Compound  System  Method  Remark  Log10 of an upper bound on the rate constant in s⁻¹ (300 °C, in 100 Pa of N2)
the gas-phase reaction AlH2(Me-amd) → AlH(Me-amd) + H  Me-amd: N,N'-dimethylacetamidinate  a collision-limit estimate on PBE0-D3(BJ) with Lindemann falloff  not checked against measurements  -14.5
gas-phase reaction Sc(Me-amd)3 → Sc(Me-amd)2(CH3) + CH3NCNCH3  Me-amd: N,N'-dimethylacetamidinate  transition-state theory on ωB97M(2)//PBE0-D3(BJ) with Lindemann falloff  the same calculation in ωB97M-V missed its lab check on main-group rates; the saddle lies below the separated products; a bond opens before this saddle, over an unknown barrier  -9.5